First-principles data

At the r²SCAN ΔSCF on r²SCAN+rVV10 geometries level, a surface Zr atom (bonded to 6 O, and to S of the adsorbate; 1.6 Å below the adsorbate-free surface's top heavy atom) beside intact adsorbed H2S on hydroxylated (-111) surface of monoclinic ZrO₂ with 4.5 bridging OH groups per nm² (adsorbate coverage of 0.75 per nm²) (remark: its lab check passed, but had no case like this; its calibration, in a metal, may not carry over; at best metastable, as a reacted form is lower; less sure for a transition metal in a compound) shows a core-level Zr 3d5/2 binding energy (from the vacuum level of the adsorbate-free surface, calibrated to one measured line) of 185.86 eV.